Simulation summary

crystal; space group; case; functional; remark; result; measured
Ti2CoNi2Si4; P3m1; neutral Ni monovacancy (V(Ni)) (next to 5 Si and 3 Ti), cell size N_atoms = 36; HSE06; -; density of states N(E) averaged over approximately E_F ± 0.4 eV 0.252 states/eV per atom; -
Ca2SF2; -; film, in (11-20) orientation,, ≈10-Å-thick layer, indices in the ordered crystal's lattice basis; HSE06; -; calculated direct band gap 3.968 eV; -
NbRu5NiAl5; I-4m2; neutral N interstitial, 24-atom cell, from the pure elements; r²SCAN+SOC; doubtful: it includes the strain energy of another functional's geometry; formation enthalpy 1.4 eV; -
AgGaTe2; I-42d; -; r2SCAN; -; "calculated maximum gap around the Fermi energy 0.741 eV; calculated E_gap (HOMO-LUMO) 0.741 eV"; band gap 1.32 eV (chalcopyrite, 298 K, direct)
VRh; P4/mmm; Hf substituting for V, 1 in 16; PBEsol; -; density of states N(E) averaged over approximately E_F ± 0.4 eV 1.054 states/eV per atom; -
Ti4BN2; Cmcm; C substituting for N, 1 in 12; PBEsol; -; density of states N(E) averaged over approximately E_F ± 0.4 eV 0.488 states/eV per atom; -
AuInBi; P63mc; (11-20) surface, 9.0 Å film; PBEsol; -; "average distance from each atom to its closest neighbor 2.800 angstrom; separation of the film's two opposite outermost atomic planes 6.077 angstrom; shortest interatomic distance 2.771 angstrom"; -
InP; -; (110) surface plane, 18.7 Å thick layer; PBEsol; -; calculated direct band gap 0.922 eV; bulk InP (sphalerite, F-43m): band gap 1.35 eV (at Γ)
Ti8C2N3; C2/m; neutral Ti monovacancy (V(Ti)) (next to 1 C and 3 N), pure-element reservoirs, 26-atom supercell; r2SCAN; -; formation enthalpy 4.1 eV; -
Cd4HgS4Se; Cm; (010) surface plane, 6.2 Å thick layer; PBEsol; -; calculated E_gap 1.5 eV; -
In6GaTe4Se3; Cm; substitutional Cl impurity at the Se site (Cl(Se)) (site 3 of 3), 1/9 substitution; MS0; -; density of states N(E) averaged over approximately E_F ± 0.4 eV 0.405 states/eV per atom; -
WAl5; P6_322; substitutional Zn impurity at the Al site (Zn(Al)) (site 1 of 3), 1/40 substitution; r²SCAN+SOC; -; ΔE_sub 0.6 eV; -
TeSO4; Ima2; -; TASK; -; median optical excitation energy 8.148 eV; -
BiSb3Se2Te4; Pm; -; r²SCAN+D3(BJ); -; atomic volume 31 Å³/atom; -
CoNi5; P-6m2; -; MEAM (force field); -; bulk modulus B_0 197 GPa; -
CoCuC8N12; Cmmm; -; r²SCAN+rVV10; not the ground state; "D_calc 2.026 g/cm^3; average distance from each atom to its closest neighbor 1.259 angstrom; lattice constant a 9.293 angstrom; cell parameter along the b axis 9.404 angstrom; c-axis length 7.254 angstrom; average distance from Cu to its 4 nearest neighbors 1.952 angstrom"; -
Co2Pt5Ni3; C2/m; (100) surface plane, 4.1 Å thick layer; PBEsol; -; surface energy per unit area 2.6 J/m²; -
ordered Cd0.75Hg0.25Te; Amm2; substitutional As impurity at the Te site (As(Te)) (next to 4 Cd), 1/16 substitution; HSE06; doubtful: it includes the strain energy of another functional's geometry; ΔE_sub 1.9 eV; -
BaCu2P4; Fddd; -; N12; -; density of states N(E) averaged over approximately E_F ± 0.4 eV 0.155 states/eV per atom; -
K2PbZrSe4; P2/m; Cl substituting for Se (6-fold site), 1 in 16; r²SCAN+rVV10; -; "total spin magnetic moment of the cell 1 Bohr magnetons; highest spin moment of any atom 0.273 Bohr magnetons"; -
SrCa2Au3; P4/mmm; (101) surface plane, 6.9 Å thick layer; PBEsol; -; calculated E_gap 0.0 eV; -
Mg4Te3SO16; P-43m; -; SevenNet-l3i5 (machine-learned potential); doubtful: the cell and its end members may not have kept one structure; ΔE_mix vs. F-43m MgSO4 and F-43m MgTeO4 5.977 meV per atom; -
BaZn2Bi2; I4/mmm; neutral interstitial Ba (Ba(i)), cell size N_atoms = 25; r2SCAN; -; density of states N(E) averaged over approximately E_F ± 0.4 eV 0.319 states/eV per atom; -
Ti2GaN; P6_3/mmc; (10-10) surface plane, 10.3 Å thick layer; HSE06; doubtful: it includes the strain energy of another functional's geometry; surface energy per unit area 2.8 J/m²; -